TiTa2Al9 [Fmmm], (001) in-plane biaxial strain of +1.5% | EAM (force field) | cell volume per atom 17.6 Å³/atom
CdZn3S4 [P3m1] | WC | cell volume per atom 20.5 Å³/atom